Crystal; Space group; Case; Method; Remark; Calculated bandgap energy [eV]; experimental value
Ca2Ir2In; P4/mbm; (100) surface, 13.7 Å film; PBEsol; -; 0.00; -
VN (vanadium mononitride); #109; (110) slab, thickness t = 5.6 Å; HSE06; -; 0.89; bulk VN (NaCl type, Fm-3m): band gap = 0 eV (a metal, no gap)
Al₄CO₄ (aluminium tetraoxycarbide); #36; -; r2SCAN; -; 4.36; -
Ta₄Pt₅Zn; #123; (101) slab, thickness t = 8.3 Å; HSE06; -; 0.00; -
InAl₂As₃; #31; (100) slab, thickness t = 8.2 Å; r²SCAN+D3(BJ)-ATM; -; 1.56; -
NaAlP₂Se₆; #5; ultrathin sheet, 1 layer thick; HSE12; doubtful: differences from other cells or methods may come from unequal k-meshes, smearings or other settings; 3.57; -
BaCoF₆; #166; (112̄0) slab, thickness t = 10.9 Å; HSE06; doubtful: the cell isn't fully relaxed; 3.18; -
YBiSe; #129; (100) slab, thickness t = 10.6 Å; PBEsol; -; 0.00; -